Simulation summary

We ran HSE06-D3(BJ)//r²SCAN+rVV10 with a CCSD(T) cluster correction on the etch step (*O)3ZrF + HF(g) + H2O(g) → (*O)2ZrF2···*OH + H2O(g) (HF adding across the Zr-O back bond, with H2O as the proton's relay; Zr in place of the reacting Si atom) on hydroxylated (101) face of α-cristobalite (SiO2) bearing 4.9 Q³ silanols per nm² (1.63 nm² cell) (remark: r2SCAN+rVV10 missed its lab check on barriers; a better way to the gas may need less; a lower path may exist; no saddle was found) and found that its maximum energy increase from any state to any later state along the reaction path, counting desorption is 0.77 eV.
When a Ga atom (bonded to 5 O at 1.90 to 2.01 Å) in amorphous form of InGaZnO4 (defect-free, quenched sample 4) is calculated with HSE06 on r²SCAN geometries (remark: such values missed their lab check; a learned potential made the glass; the sign means little, as η is near 1), the C_Q (e²qQ/h) of ⁷¹Ga is 9.5 MHz.